First-principles data

According to r²SCAN+rVV10, one Ti atom on free-standing monolayer 1H-MoS2 with three empty S columns about one ring (where it lands) (remark: this method missed its lab check) has a distance from the sheet's mid-plane of 1.63 Å.